Computed values

isolated system of one neutral carbon atom and one neutral germanium atom, lowest state found, referenced to the free atoms by scalar-relativistic MP2 (remark: not checked against measurements) -> interaction energy (0.9 Å apart) 46.58 eV, interaction energy (1 Å apart) 27.78 eV, interaction energy (1.1 Å apart) 15.52 eV, interaction energy (1.2 Å apart) 7.600 eV, interaction energy (1.3 Å apart) 2.631 eV, interaction energy (1.4 Å apart) -0.344 eV
N + N system (two neutral atoms in free space), lowest state found, referenced to the free atoms by scalar-relativistic PBE0 (remark: not checked against measurements) -> interaction energy (0.05 Å apart) 10183.0 eV, interaction energy (0.07 Å apart) 6525.8 eV, interaction energy (0.1 Å apart) 3923.2 eV, interaction energy (0.125 Å apart) 2769.4 eV, interaction energy (0.15 Å apart) 2035.3 eV, interaction energy (0.2 Å apart) 1193.3 eV
an isolated pair of neutral Ag and Pb atoms, lowest electronic state found, relative to the separate atoms by scalar-relativistic r2SCAN (remark: not checked against measurements; lacks spin-orbit coupling, which matters here) -> interaction energy (1.2 Å apart) 139.7 eV, interaction energy (1.3 Å apart) 90.55 eV, interaction energy (1.4 Å apart) 58.32 eV, interaction energy (1.5 Å apart) 37.42 eV, interaction energy (1.6 Å apart) 23.82 eV, interaction energy (1.8 Å apart) 8.869 eV
isolated system of one neutral krypton atom and one neutral cesium atom, lowest state found, referenced to the free atoms by scalar-relativistic r2SCAN (remark: not checked against measurements) -> interaction energy (0.3 Å apart) 11430.0 eV, interaction energy (0.35 Å apart) 7803.2 eV, interaction energy (0.4 Å apart) 5364.2 eV, interaction energy (0.45 Å apart) 3812.1 eV, interaction energy (0.5 Å apart) 2812.1 eV, interaction energy (0.6 Å apart) 1641.9 eV
an isolated pair of neutral Mg and Ru atoms, lowest electronic state found, relative to the separate atoms by scalar-relativistic r2SCAN (remark: not checked against measurements) -> interaction energy (0.2 Å apart) 9738.1 eV, interaction energy (0.25 Å apart) 5977.0 eV, interaction energy (0.3 Å apart) 3899.7 eV, interaction energy (0.35 Å apart) 2690.1 eV, interaction energy (0.4 Å apart) 1935.3 eV, interaction energy (0.45 Å apart) 1408.8 eV
an isolated pair of neutral Ga and Sr atoms, lowest electronic state found, relative to the separate atoms by scalar-relativistic r2SCAN (remark: not checked against measurements) -> interaction energy (2 Å apart) 3.223 eV, interaction energy (2.2 Å apart) 1.132 eV, interaction energy (2.4 Å apart) 0.027 eV, interaction energy (2.6 Å apart) -0.484 eV
isolated system of one neutral sulfur atom and one neutral zinc atom, lowest state found, referenced to the free atoms by scalar-relativistic LDA (remark: not checked against measurements) -> interaction energy (0.5 Å apart) 925.9 eV, interaction energy (0.6 Å apart) 516.1 eV, interaction energy (0.7 Å apart) 284.8 eV, interaction energy (0.8 Å apart) 163.8 eV, interaction energy (0.9 Å apart) 98.67 eV, interaction energy (1 Å apart) 61.49 eV
isolated system of one neutral niobium atom and one neutral palladium atom, lowest state found, referenced to the free atoms by scalar-relativistic PBE0 (remark: not checked against measurements) -> interaction energy (1.3 Å apart) 43.44 eV, interaction energy (1.4 Å apart) 25.83 eV, interaction energy (1.5 Å apart) 14.83 eV, interaction energy (1.6 Å apart) 8.011 eV, interaction energy (1.8 Å apart) 1.263 eV, interaction energy (2 Å apart) -1.243 eV
isolated system of one neutral silver atom and one neutral lutetium atom, lowest state found, referenced to the free atoms by scalar-relativistic CCSD(T) (remark: not checked against measurements) -> interaction energy (1.4 Å apart) 38.18 eV, interaction energy (1.5 Å apart) 24.51 eV, interaction energy (1.6 Å apart) 15.47 eV, interaction energy (1.8 Å apart) 5.696 eV, interaction energy (2 Å apart) 1.311 eV, interaction energy (2.2 Å apart) -0.746 eV
isolated system of one neutral hafnium atom and one neutral platinum atom, lowest state found, referenced to the free atoms by scalar-relativistic PBE0 (remark: not checked against measurements; lacks spin-orbit coupling, which matters here) -> interaction energy (1.1 Å apart) 170.4 eV, interaction energy (1.2 Å apart) 103.6 eV, interaction energy (1.3 Å apart) 62.49 eV, interaction energy (1.4 Å apart) 36.91 eV, interaction energy (1.5 Å apart) 20.60 eV, interaction energy (1.6 Å apart) 10.30 eV
isolated system of one neutral molybdenum atom and one neutral bismuth atom, lowest state found, referenced to the free atoms by scalar-relativistic Hartree-Fock (remark: not checked against measurements) -> interaction energy (0.4 Å apart) 7945.7 eV, interaction energy (0.45 Å apart) 5559.8 eV, interaction energy (0.5 Å apart) 4001.1 eV, interaction energy (0.6 Å apart) 2227.4 eV, interaction energy (0.7 Å apart) 1304.9 eV, interaction energy (0.8 Å apart) 780.0 eV
isolated system of one neutral vanadium atom and one neutral niobium atom, lowest state found, referenced to the free atoms by scalar-relativistic Hartree-Fock (remark: not checked against measurements) -> interaction energy (1.2 Å apart) 42.17 eV, interaction energy (1.3 Å apart) 26.82 eV, interaction energy (1.4 Å apart) 17.39 eV, interaction energy (1.5 Å apart) 11.55 eV, interaction energy (1.6 Å apart) 7.942 eV, interaction energy (1.8 Å apart) 4.256 eV
an isolated pair of neutral H and Ga atoms, lowest electronic state found, relative to the separate atoms by scalar-relativistic LDA (remark: not checked against measurements) -> interaction energy (1.2 Å apart) -1.160 eV, interaction energy (1.3 Å apart) -2.167 eV
an isolated pair of neutral Li atoms, lowest electronic state found, relative to the separate atoms by scalar-relativistic Hartree-Fock (remark: not checked against measurements) -> interaction energy (1.2 Å apart) 4.188 eV, interaction energy (1.3 Å apart) 3.439 eV, interaction energy (1.4 Å apart) 2.849 eV, interaction energy (1.5 Å apart) 2.364 eV, interaction energy (1.6 Å apart) 1.957 eV, interaction energy (1.8 Å apart) 1.209 eV
isolated system of one neutral phosphorus atom and one neutral iron atom, lowest state found, referenced to the free atoms by scalar-relativistic Hartree-Fock (remark: not checked against measurements) -> interaction energy (1.8 Å apart) 2.573 eV, interaction energy (2 Å apart) 0.985 eV
isolated system of one neutral hydrogen atom and one neutral palladium atom, lowest state found, referenced to the free atoms by scalar-relativistic CCSD(T) (remark: not checked against measurements) -> interaction energy (0.6 Å apart) 55.67 eV, interaction energy (0.7 Å apart) 30.05 eV, interaction energy (0.8 Å apart) 16.05 eV, interaction energy (0.9 Å apart) 8.042 eV, interaction energy (1 Å apart) 3.339 eV, interaction energy (1.1 Å apart) 0.563 eV
isolated system of one neutral neon atom and one neutral potassium atom, lowest state found, referenced to the free atoms by scalar-relativistic ωB97M-V (remark: not checked against measurements) -> interaction energy (2.6 Å apart) 0.134 eV, interaction energy (2.8 Å apart) 0.085 eV, interaction energy (3 Å apart) 0.060 eV
an isolated pair of neutral Ni and Hf atoms, lowest electronic state found, relative to the separate atoms by scalar-relativistic r2SCAN (remark: not checked against measurements; lacks spin-orbit coupling, which matters here) -> interaction energy (1 Å apart) 128.7 eV, interaction energy (1.1 Å apart) 75.72 eV, interaction energy (1.2 Å apart) 44.01 eV, interaction energy (1.3 Å apart) 24.95 eV, interaction energy (1.4 Å apart) 13.56 eV, interaction energy (1.5 Å apart) 6.576 eV
Mn + Mn system (two neutral atoms in free space), lowest state found, referenced to the free atoms by scalar-relativistic ωB97M-V (remark: not checked against measurements) -> interaction energy (1.1 Å apart) 31.47 eV, interaction energy (1.2 Å apart) 18.06 eV, interaction energy (1.3 Å apart) 10.99 eV, interaction energy (1.4 Å apart) 7.606 eV, interaction energy (1.5 Å apart) 6.289 eV, interaction energy (1.6 Å apart) 5.275 eV
P + P system (two neutral atoms in free space), lowest state found, referenced to the free atoms by scalar-relativistic ωB97M-V (remark: not checked against measurements) -> interaction energy (1.5 Å apart) -0.083 eV, interaction energy (1.6 Å apart) -2.902 eV, interaction energy (1.8 Å apart) -5.076 eV
isolated system of one neutral lithium atom and one neutral vanadium atom, lowest state found, referenced to the free atoms by scalar-relativistic PBE0 (remark: not checked against measurements) -> interaction energy (0.3 Å apart) 694.6 eV, interaction energy (0.35 Å apart) 475.6 eV, interaction energy (0.4 Å apart) 336.2 eV, interaction energy (0.45 Å apart) 245.1 eV, interaction energy (0.5 Å apart) 183.9 eV, interaction energy (0.6 Å apart) 110.6 eV
isolated system of one neutral fluorine atom and one neutral neon atom, lowest state found, referenced to the free atoms by scalar-relativistic r2SCAN (remark: not checked against measurements) -> interaction energy (1.3 Å apart) 5.747 eV, interaction energy (1.4 Å apart) 3.474 eV, interaction energy (1.5 Å apart) 2.078 eV, interaction energy (1.6 Å apart) 1.226 eV, interaction energy (1.8 Å apart) 0.401 eV, interaction energy (2 Å apart) 0.108 eV
isolated system of one neutral krypton atom and one neutral silver atom, lowest state found, referenced to the free atoms by scalar-relativistic PBE0 (remark: not checked against measurements) -> interaction energy (1.3 Å apart) 52.51 eV, interaction energy (1.4 Å apart) 34.87 eV, interaction energy (1.5 Å apart) 23.24 eV, interaction energy (1.6 Å apart) 15.51 eV, interaction energy (1.8 Å apart) 6.950 eV, interaction energy (2 Å apart) 3.170 eV
isolated system of one neutral aluminum atom and one neutral zinc atom, lowest state found, referenced to the free atoms by scalar-relativistic CCSD(T) (remark: not checked against measurements) -> interaction energy (0.2 Å apart) 7449.2 eV, interaction energy (0.25 Å apart) 4717.8 eV, interaction energy (0.3 Å apart) 3082.7 eV, interaction energy (0.35 Å apart) 2090.6 eV, interaction energy (0.4 Å apart) 1458.3 eV, interaction energy (0.45 Å apart) 1045.3 eV